| formula | space group | case | functional | S at carrier concentration 1e+18 cm⁻³ and T = 900 K [uV/K] | S at carrier concentration 1e+19 cm⁻³ and T = 900 K [uV/K] | S at carrier concentration 1e+20 cm⁻³ and T = 900 K [uV/K] | S at carrier concentration 1e+21 cm⁻³ and T = 900 K [uV/K] |
|---|---|---|---|---|---|---|---|
| PbC₁₀N₂H₈Br₂ | C2/m | p-type carriers | r²SCAN with spin–orbit coupling | 755 | 556 | 357 | 152 |